We ran DD-PBE0 on r2SCAN+rVV10 geometries on perovskite-type SrTiO₃ in which lanthanum replaces 2 of the strontium atoms and gallium replaces 2 of the titanium atoms in 8 formula units (one quasi-random cell, stress-free, space group Amm2) (remark: not checked against measurements; its symmetry isn't settled) and found that its calculated energy gap is 3.58 eV.

When the reaction InCH3(g) → InCH3* (adsorption of a growth species) on H-covered GaN(0001)-2×2 with N adatoms (1.05 nm² cell) is calculated with rev-vdW-DF2//r2SCAN+rVV10 (remark: not checked against measurements; a bond of the slab itself opens), the energy change on adsorption ΔE is -1.64 eV.

We ran r²SCAN on interstitial Co in Nb2N (space group P-31m) and found that its Bader charge on Co is -1.03 e, its magnetic moment on the Co atom is 0.0 μ_B, its relaxation volume is 10.2 Å3, its d_min(Co-Nb) is 2.30 Å and its d_min(Co-N) is 2.58 Å.

We ran r2SCAN + spin-orbit coupling on Pb₆Rh₃Ba (space group Cmcm) (crystal structure from r2SCAN, cell edges c, a, b in order of increasing length) and found that its ballistic-limit conductance per cross-sectional area, current crossing the (001) plane is 0.398 ×10¹⁵ S/m², its ballistic-limit conductance per cross-sectional area, current crossing the (100) plane is 0.194 ×10¹⁵ S/m², its ballistic-limit conductance per cross-sectional area, current crossing the (010) plane is 0.0978 ×10¹⁵ S/m², its ballistic-limit conductance per cross-sectional area, current crossing the (110) plane is 0.190 ×10¹⁵ S/m², its ballistic-limit conductance per cross-sectional area, current crossing the (101) plane is 0.362 ×10¹⁵ S/m² and its ballistic-limit conductance per cross-sectional area, current crossing the (011) plane is 0.393 ×10¹⁵ S/m².

When the etch step *RuO3 + *F → RuO3F(g) (the Ru is an adatom, and takes F from the terrace) on Ru(0001) with 1.0 F per nm² on its terrace (1.01 nm² cell) is calculated with r2SCAN+rVV10 (remark: not checked against measurements; other bonds change too; the open-shell product is less sure), the ΔE_rxn (to separated products) is 6.06 eV.

We ran HSE06-D3(BJ)//r2SCAN+rVV10 on the etch step (*C)3SiH + HF(g) → (*C)2SiHF + *CH (HF breaking the Si-C back bond) on 4H-SiC(0001) surface with each topmost Si atom terminated by one H atom (lateral cell size: 0.98 nm²) (remark: r2SCAN+rVV10 missed its lab check on barriers; on the hexagonally stacked one of this polytype's two terraces) and found that its E_act (adsorbed reactants → TS) is 2.34 eV, its transition-state energy relative to the separated reactants is 2.23 eV and its reverse activation energy is 1.62 eV.

When gaseous Bi(SiH3) (name: (silyl)bismuth) is calculated with binary-encounter-Bethe (BEB) theory on Hartree-Fock orbitals with an ωB97M-V threshold (remark: not checked against measurements), the total electron-impact ionization cross section at 8 eV is 0.138 Å², the total electron-impact ionization cross section at 10 eV is 1.20 Å², the total electron-impact ionization cross section at 12 eV is 2.48 Å², the total electron-impact ionization cross section at 15 eV is 4.29 Å², the total electron-impact ionization cross section at 20 eV is 6.73 Å² and the total electron-impact ionization cross section at 30 eV is 9.44 Å².

When monoclinic (P21/c) HfO2 with Gd on 12.5% of the cation sites, Ge on 6.25% of the cation sites and compensating vacancies on 3.12% of the O sites (stress-free, one quasi-random Hf26Gd4Ge2O62 cell) is calculated with r²SCAN (remark: a more distorted form of the stress-free monoclinic phase is lower), the ε_r^S (static, mean) is 17.8, the smallest principal static relative permittivity, strain-clamped is 15.4, the intermediate principal clamped static permittivity ε^S is 18.1 and the largest principal static dielectric constant at fixed strain is 19.8.

When LiAg2Ge (space group Fm-3m) ((110) top surface, current along [1-10], single crystal with fully diffuse surfaces) is calculated with r2SCAN + a Boltzmann size-effect model (remark: not checked against measurements; its bulk resistivity comes from a calculation that missed its lab check; the phonons aren't converged), the ρ(295 K) of a square wire, w = h = 5 nm is 36.8 uOhm cm, the ρ(295 K) of a square wire, w = h = 10 nm is 24.6 uOhm cm and the ρ(295 K) of a square wire, w = h = 20 nm is 18.6 uOhm cm.

When interstitial Si inside the layer in free-standing monolayer MoSi2N4 is calculated with HSE06 (remark: the same atoms are lower as another defect; not checked against measurements), the binding energy of the free neutral atom to the sheet (positive if bound) is -2.95 eV.

We ran r²SCAN on an oxygen atom occupying a germanium lattice site in ordered Ge₀.₂₅Si₀.₇₅ (space group P-4m2) (ordered alloy) and found that its number of unpaired spins in charge state 0 is 0.0, its number of unpaired spins in charge state -1 is 1 and its on-site magnetic moment of O in the -1 charge state, integrated over the PAW sphere is 0.01 μ_B.

When the HF-facilitated reaction of water with SiH₃-Cl that breaks the Si–Cl bond in aqueous solution (plus 3 explicit H2O, etchant conc. 1 M, proceeding associatively) is calculated with ωB97M-V/C-PCM//B3LYP-D4 (remark: this method missed its lab check; the change with temperature is unreliable), the log10 of the Eyring rate constant per bond (s⁻¹) at 80 °C and 1 M etchant is 6.1.

We ran LDA on HfO₂ in the antipolar orthorhombic phase, space group Pbca (No. 61) (pinned to the (011) surface mesh of the polar phase at +1% biaxial strain, own lowest-energy film orientation) (remark: not checked against measurements) and found that its relative energy with respect to the ferroelectric Pca2_1 film is -14.7 meV per formula unit.

We ran r²SCAN on an O atom (bonded to 2 Ga and 1 Zn; 3.08 Å from the defect) at interstitial H (charge -1; as H on metal; nearest metals Ga at 1.7 Å, Ga at 1.8 Å, Ga at 3.2 Å, Ga at 3.3 Å and Ga at 3.6 Å) in non-crystalline Ga-Zn oxide of metal composition Ga:Zn = 2:1 (remark: not checked against measurements; a learned potential made the glass; usually not the lowest form at this charge; includes a lasting rearrangement of the glass; without the cell's charged background, about 0.2 eV higher per unit of positive charge; with the core hole its sign may differ) and found that its initial-state O 1s core-level shift (CLS) from the mean O binding energy in the defect-free film is -0.54 eV and its initial-state chemical shift of the O 1s XPS binding energy from the same atom's defect-free value is 0.01 eV.

When interstitial boron in CuAu-type In₀.₅Ga₀.₅As (chemically ordered alloy, most stable configuration on the diffusion path) is calculated with r²SCAN (remark: not checked against measurements), the relaxation volume ΔV_rel of the +1 charge state, Fermi energy at the valence band edge is 19.6 Å3 and the trace of the relaxation volume tensor for q = +1, E_F at the CBM is 35.0 Å3.

We ran r2SCAN molecular dynamics on one impact of a neutral 4 eV Xe atom on bare Pt(111) surface (polar angle of incidence 45°, impact parameters of 1.59 Å and 1.69 Å with respect to two first-layer Pt atoms, surface temperature 0 K, depth counted downward from the top host atom) (remark: one trajectory, not a mean) and found that its PE gain (t = 431.3 fs) is 0.71 eV and its PE gain (t = 473.3 fs) is 0.78 eV.

When gaseous IrCp(PF3)⁺ (cation of: (cyclopentadienyl)(trifluorophosphine)iridium) is calculated with ωB97M-V//ωB97X-D3(BJ), the multiplicity of the most stable spin state is 2.

We ran PBEsol on Al₆Fe (space group Cmcm) (structure optimized with r2SCAN, axes chosen so that c > a > b) and found that its ballistic-limit conductance per cross-sectional area, current crossing the (001) plane is 0.367 ×10¹⁵ S/m², its ballistic-limit conductance per cross-sectional area, current crossing the (100) plane is 0.187 ×10¹⁵ S/m², its ballistic-limit conductance per cross-sectional area, current crossing the (010) plane is 0.416 ×10¹⁵ S/m², its ballistic-limit conductance per cross-sectional area, current crossing the (110) plane is 0.340 ×10¹⁵ S/m², its ballistic-limit conductance per cross-sectional area, current crossing the (101) plane is 0.294 ×10¹⁵ S/m² and its ballistic-limit conductance per cross-sectional area, current crossing the (011) plane is 0.410 ×10¹⁵ S/m².

When a surface Ga atom (bonded to H and 3 O; 1.9 Å below the adsorbate-free surface's top heavy atom) beside reacted trisilylamine (split into H8NSi3 (on O and Zn) and H (on Ga)) on bare amorphous InGaZnO₄ substrate (adsorbed at a surface density of 0.86 × 10¹⁴ per cm²) is calculated with r2SCAN ΔSCF on r2SCAN+rVV10 geometries (remark: its lab check passed, but had no case like this; one small patch, and a learned potential made the glass; its calibration, in a metal, may not carry over; other products may be lower), the BE(Ga 2p3/2) relative to E_vac of the surface prior to adsorption (single-line experimental calibration) is 1122.99 eV.

When an unsupported nanowire of diameter 0.61 nm with its axis along [0001], made of WC (space group P-6m2) (longitudinal transport at 300 K, one 8-atom W₄C₄ unit per period) is calculated with RPBE on rescaled r2SCAN geometries (remark: not checked against measurements; partly reconstructed from the ideal cut; functionals differ widely on its moments), the conductance in the ballistic limit is 4.32 G₀, the Sharvin conductance per unit cross section G_Sh/A is 1.12 ×10¹⁵ S/m², the conductance per unit cross section relative to bulk in the ballistic limit is 4.91, the σ/σ_bulk (same constant τ) is 7.91 and the relative contribution of the majority spin channel to the total ballistic conductance is 57 %.

When the Ti adatom on FeB-structured TiSi(001) with mixed Si–Ti termination (lowest-energy termination, no surface reconstruction) is calculated with PBEsol (remark: the same calculation in r2SCAN missed its lab check on pure metals' adatoms; its lowest form is Ti on Si's site plus Si adatom; a lower path may exist; uses lower magnetic states in which it wasn't relaxed; this ideal face wouldn't be stable in equilibrium), the migration energy perpendicular to [010] is 2.17 eV, the diffusion activation energy Q = E_f + E_m across [010], stoichiometric crystal at 300 °C is 3.75 eV and the diffusion barrier across [010] measured from the lowest-energy metastable state on the pathway is 1.99 eV.

We ran PBEsol on r2SCAN+rVV10 geometries on the 180° domain wall on (010) in polar orthorhombic (Pca21) Hf₀.₉₄₄Ti₀.₀₅₆O₂ (tetragonal mode unchanged in sign across the wall, no offset between polar layers, one random occupation of a 216-site cell) (remark: not checked against measurements) and found that its areal energy density of the domain wall is 352 mJ/m² and its mean barrier for the wall to move one step, held flat (with oxygen staying in its cation tetrahedron) is 73 mJ/m².

When an N atom (in C6H15HfN2; bonded to 2 C and Hf; accepting an H bond from O) of the adsorbed product of the step O-Hf(NEtMe)3* → O-Hf(NEtMe)(NMeCHMe)* + HNEtMe (earlier: Hf(NEtMe)4 binds at O-H and loses NEtMe as HNEtMe) on α-cristobalite SiO₂(101) with 4.9 Q³ silanols/nm² (adsorbed at a surface density of 0.61 × 10¹⁴ per cm²) is calculated with r2SCAN+rVV10 (remark: the product may have lower forms), the interatomic distance between bonded N and C atoms is 1.47 Å, the interatomic distance between bonded N and Hf atoms is 2.12 Å, the hydrogen-bond distance to the H of the donor O–H group is 1.55 Å and the Δz above the uppermost heavy atom of the adsorbate-free surface is 1.6 Å.

When the SiHClBr⁻ + F dissociation channel of isolated SiHFClBr⁻ is calculated with ωB97M-V//ωB97X-D3(BJ) (remark: not checked against measurements), the E_diss at 0 K is 4.52 eV.